At the hybrid DFT (HSE06) level, monoclinic Cu2B2SSe3 (Pc, no. 7) shows a relative energy vs. the C2 ordering with 50% heteroatomic pairs of 3.901 meV atom⁻¹.
According to mBEEF, Hg2Ge2PAs3 (Pc) (remark: doubtful: it includes the strain energy of another functional's geometry) has a relative energy vs. the C2 ordering with 50% heteroatomic pairs of 0.347 meV atom⁻¹.
At the hybrid DFT (HSE06) level, Cu2B2S3Se (P1) shows a relative energy vs. the C2 ordering with 50% heteroatomic pairs of 3.200 meV atom⁻¹.
At the DFT-LDA level, monoclinic Ag2B2SSe3 (C2, no. 5) (C2 order with 33% unlike pairs) (remark: doubtful: it includes the strain energy of another functional's geometry) shows a relative energy vs. the C2 ordering with 50% heteroatomic pairs of 3.338 meV atom⁻¹.